{"compound": "H/Ru(0001) (1 ML, fcc hollow)", "system": "surface Ru atom (bonded to 2 H and 9 Ru, and to 2 C of the adsorbate; 0.2 Å above the adsorbate-free surface's top heavy atom) beside reacted C2H2 (turned into C2H3 (with H from the slab, on Ru)), coverage 0.99 per nm²", "method": "RPBE ΔSCF on r²SCAN+rVV10 geometries", "remark": "other products may be lower", "core-level Ru 3d5/2 binding energy (from the Fermi level, calibrated to one measured line) [eV]": 280.00, "core-level Ru 3d5/2 binding-energy shift (relative to the substrate's own line) [eV]": 0.00}
{"compound": "bare RuAl(110)", "system": "surface Ru atom (bonded to H, 6 Al and 4 Ru; level with the adsorbate-free surface's top heavy atom; one of 2 alike) beside reacted B2H6 (split into B2H4 (on Ru) and 2 × H (on Ru)), coverage 1.00 per nm²", "method": "PBEsol ΔSCF on r²SCAN+rVV10 geometries", "remark": "its lab check passed, but had no case like this; its calibration, in a metal, may not carry over; other products may be lower", "core-level Ru 3d5/2 binding energy (from the Fermi level, calibrated to one measured line) [eV]": 278.60}